First-principles data

crystal & space group & method & remark & ΔH_mix relative to SnGeSb2Te5 (Cm) and SnGeSb2Se5 (Cm) [meV atom⁻¹] \\
\hline
SnGeSb2Te2Se3 & Cm & DFT-r2SCAN & - & 3.802 \\
SnGeSb2TeSe4 & Cm & MACE-MPA-0 (machine-learned potential) & doubtful: the cell and its end members may not have kept one structure & 11.77 \\